First-principles data

r²SCAN gives an Au_Mg center in Ge1 In1 Mg2 Sr1 (#107) (1-in-10 replacement) a lattice constant a of 4.534 Å, a lattice constant c of 12.20 Å, a mean distance from the doped site to its 8 nearest neighbours of 2.973 Å and a change in volume per atom of -1.654 %. r²SCAN gives an In_Zn center in ordered Cd0.5Zn0.5Se0.5Te0.5 (#31) (1-in-8 replacement) a lattice constant a of 4.370 Å, a lattice constant b of 8.777 Å, a lattice constant c of 6.072 Å, a mean distance from the doped site to its 4 nearest neighbours of 2.807 Å and a change in volume per atom of 2.522 %.